r²SCAN run on L10 NbIr, molybdenum dopant on a niobium site, on 1 of 16 sublattice sites finished: ΔE_sub = 0.25 eV
r²SCAN run on PtNi3Al4 in I4/mmm, cadmium dopant on an aluminum site, on 1 of 16 sublattice sites finished: ΔE_sub = 1.71 eV
HSE06 run on Ta2V3Mo in R-3m, zirconium dopant on a vanadium site, on 1 of 12 sublattice sites finished: ΔE_sub = 1.96 eV
SCAN+rVV10 run on La2Sn2O7 in Fd-3m, germanium dopant on an oxygen site (next to 2 Sn), on 1 of 28 sublattice sites (remark: doubtful: it includes the strain energy of another functional's geometry) finished: ΔE_sub = 9.36 eV